Formula; Symmetry; Case; Method; Result
monoclinic HfO2; No. 14; Nb_Hf–In_Hf center; r2SCAN; ΔE relative to the closest pair (lowest found, q = 0, d = 4.54 Å) 0.15 eV
beta-Ga2O3; C2/m; Mg on Ga's site next to S on O's site; r2SCAN; "ΔE relative to the closest pair (lowest found, q = -1, d = 3.53 Å) -0.10 eV; ΔE relative to the closest pair (lowest found, q = -1, d = 3.65 Å) -0.12 eV; ΔE relative to the closest pair (lowest found, q = -1, d = 4.4 Å) -0.10 eV"
m-ZrO2; -; Sc_Zr–F_O center; r2SCAN; "ΔE relative to the closest pair (lowest found, q = 0, d = 4.91 Å) 0.29 eV; ΔE relative to the closest pair (lowest found, q = 0, d = 5.02 Å) 0.31 eV"
cubic Y2O3; -; Zr_Y–Zr_Y center; r2SCAN; "ΔE relative to the closest pair (lowest found, q = +2, d = 5.31 Å) -0.09 eV; ΔE relative to the closest pair (lowest found, q = +2, d = 5.35 Å) -0.11 eV"